First-principles data

## Gd3AlO in P-4m2, at 3 GPa
r2SCAN+SOC results
density of states within about 0.4 eV of the Fermi level: 0.493 states/eV per atom
largest spin moment on one atom: 6.905 μB
largest orbital moment on one atom, in size: 0.014 μB

## CrInTe₄ in #10
vdW-DF-cx results
density of states within about 0.4 eV of the Fermi level: 0.516 states/eV per atom
largest spin moment on one atom: 2.585 μB

## La₄Y₂Si₃Se₃ in #12
optB88-vdW results
density of states within about 0.4 eV of the Fermi level: 0.376 states/eV per atom

## ZrTi₃Se₁₂ in #8, +1% axial strain along [100] at fixed cross-section
GFN1-xTB (tight binding) results
remark: doubtful
density of states within about 0.4 eV of the Fermi level: 0.611 states/eV per atom
energy relative to the unstrained cell: 1.426 meV/atom
uniaxial stress, positive in tension: 2.196 GPa

## ScHf2Fe9 in R-3m, -1.5% uniaxial strain along [0001]
r²SCAN results
density of states within about 0.4 eV of the Fermi level: 0.562 states/eV per atom
spin polarisation near the Fermi level: -7.02 %
largest spin moment on one atom: 2.456 μB

## VSb₃Te₈ in #166
rev-vdW-DF2 results
density of states within about 0.4 eV of the Fermi level: 0.664 states/eV per atom
spin polarisation near the Fermi level: 9.66 %
largest spin moment on one atom: 1.399 μB

## HfZrB in P21/m, P21/m order with 54% unlike pairs
vdW-DF3-opt1 results
density of states within about 0.4 eV of the Fermi level: 0.649 states/eV per atom

## MoWCoNi₂Si₄ in #5, at a pressure of 4 GPa
BEEF-vdW results
density of states within about 0.4 eV of the Fermi level: 0.532 states/eV per atom

## InSbTe₃ in #35
vdW-DF2 results
density of states within about 0.4 eV of the Fermi level: 0.383 states/eV per atom

## In₅BNAs₅ in #8
r²SCAN results
density of states within about 0.4 eV of the Fermi level: 0.127 states/eV per atom

## NiAsO₂ in #1, spin-restricted
r²SCAN results
density of states within about 0.4 eV of the Fermi level: 0.369 states/eV per atom
energy relative to the ferromagnetic start: 336.5 meV per Ni atom

## Sn₃Si₅C₈ in #156, at a pressure of 1 GPa
rev-vdW-DF2 results
density of states within about 0.4 eV of the Fermi level: 0.187 states/eV per atom

## VPt₃Se₅Te₃ in #156
optB88-vdW results
density of states within about 0.4 eV of the Fermi level: 0.440 states/eV per atom
spin polarisation near the Fermi level: 46.51 %
largest spin moment on one atom: 1.728 μB

## Fe₇Co₅PtNi in #99, at a pressure of 10 GPa
GGA-PBEsol results
density of states within about 0.4 eV of the Fermi level: 0.960 states/eV per atom
spin polarisation near the Fermi level: -57.42 %
largest spin moment on one atom: 2.702 μB

## MnFePdNi₉ in #99
LDA (VWN) results
density of states within about 0.4 eV of the Fermi level: 1.276 states/eV per atom
spin polarisation near the Fermi level: -23.06 %
largest spin moment on one atom: 2.953 μB

## Zr₄TiTaN₆ in #38
WC results
density of states within about 0.4 eV of the Fermi level: 0.338 states/eV per atom